We ran HSE06 + SOC on holes in BaAu2GeSe2S2 in C2 and found that its maximum power factor divided by relaxation time at room temperature is 3.4 ×10¹⁰ W/(m K² s), its maximum power factor divided by relaxation time at 600 K is 9.0 ×10¹⁰ W/(m K² s) and its maximum power factor divided by relaxation time at 900 K is 15 ×10¹⁰ W/(m K² s).
We ran HSE06 + SOC on holes in CsSrCl3 in P4/mbm and found that its S (600 K, doping 1e+18 cm⁻³) is 818 μV K⁻¹, its S (600 K, doping 1e+19 cm⁻³) is 620 μV K⁻¹, its S (600 K, doping 1e+20 cm⁻³) is 422 μV K⁻¹ and its S (600 K, doping 1e+21 cm⁻³) is 232 μV K⁻¹.
When BaCuScS3 in Cmcm is calculated with r²SCAN, the static εr is 17.5.
We ran r2SCAN + SOC on holes in Ba(N3)Cl in P21/m (remark: The holes are so heavy that they may hop rather than move in bands, which the calculation assumes) and found that its S (300 K, doping 1e+18 cm⁻³) is 787 μV K⁻¹, its S (300 K, doping 1e+19 cm⁻³) is 588 μV K⁻¹, its S (300 K, doping 1e+20 cm⁻³) is 391 μV K⁻¹ and its S (300 K, doping 1e+21 cm⁻³) is 197 μV K⁻¹.